Simulation summary

Calculations on Ag4 S3 Se3 Zr2 in Cm with DFT-PBEsol yield a mean distance from the Ag site to its 7 nearest neighbours of 2.789 Å.